{"compound": "gallium mononitride", "system": "F–vacancy complex (FN–VGa), charge 0, spin 1/2, about C1 symmetry, nucleus: Ga with 4 N at 1.92 to 1.96 Å, 1.92 Å from the atom with the most spin", "method": "DD-PBE0 on HSE06 geometries", "remark": "the isotropic part lacks core polarization", "Fermi contact term for ⁶⁹Ga [MHz]": -94.7, "b(⁶⁹Ga) (axial hf term, A∥ = a + 2b) [MHz]": 0.88}